Calculated properties

| crystal | space group | case | method | calculated band gap [eV] |
|---|---|---|---|---|
| ZnGe₀.₃₅₇Si₀.₆₄₃As₂ | I4̄2d, #122 | configurationally random alloy | HSE06 | 1.64 |